First-principles data

(001) BiRh3Sn surface [Pnma] by r2SCAN meta-GGA (remark: on (001), C next to Rh, O to Rh and Sn) → r2SCAN energy of CO2 fragments coadsorbed on neighboring sites -0.22 eV
Ca3N2 [C2/m] by r2SCAN meta-GGA → area-weighted mean surface energy from the Wulff construction 0.77 J m⁻², fractional area of the dominant set of symmetry-equivalent faces on the Wulff polyhedron 33 %, flatness of the equilibrium crystal habit 1.53, degree of elongation of the equilibrium particle shape 1.06, Wulff shape sphericity Ψ 0.88, formation energy of a 5 nm nanoparticle -0.802 eV per atom
Zr3WRe5 [Cmcm], (101) surface by r2SCAN meta-GGA → WF 4.21 eV
Li3Se4Ta [I-43m] by HSEsol → theoretical Eg (direct) 2.01 eV, bandgap calculated with spin–orbit coupling (SOC) 1.84 eV, density ρ 5.61 g/cc, signed distance to the hull of all other phases (positive above) 7 meV atom⁻¹
Cs2F4GdH2Na [P-3m1] by HSE06 hybrid DFT → atomic volume 19.7 Å^3/atom
(001) Br2Ca6O12 surface [P-1] by r²SCAN+rVV10 → VBM depth below vacuum (semi-local functional) 5.52 eV, electron affinity at the semilocal level 3.45 eV
AlF4H2NaSr [P3] by r²SCAN+rVV10 → atomic volume 11.6 Å^3/atom
Ir8O36Pb3Sr9 [R32] by HSE06 hybrid DFT → atomic volume 16.1 Å^3/atom
Ca2Bi2O7 [P3121] by G₀W₀@r²SCAN (with r²SCAN's spin-orbit coupling added) → theoretical G0W0+SOC direct band gap 2.02 eV, theoretical direct QP gap minus fundamental QP gap (G_0W_0, SOC included) 0.00 eV
HfNi4P4 [P4/mmm] by r2SCAN meta-GGA → magnetic moment per atom 0.00 μB/atom
AsBeIZn [P3m1] by r²SCAN+rVV10 → atomic volume 24.8 Å^3/atom
As11GdSb12Te36 [Cm] by r²SCAN+rVV10 → formation energy per atom -0.11 eV per atom
CaHf4N6 [C2] by r2SCAN meta-GGA → density ρ 9.63 g/cc, signed distance to the hull of all other phases (positive above) 83 meV atom⁻¹, crystal binding energy relative to isolated atoms 6.90 eV per atom
Nb3O19P3Ti2 [P2/c] by HSE06 hybrid DFT → theoretical E_gap 3.90 eV
AgAu7Be4O16 [C2/m] by r²SCAN+rVV10 → compression modulus 140 GPa
CNTaW [Pmm2] by DFT (PBEsol) → compression modulus 383 GPa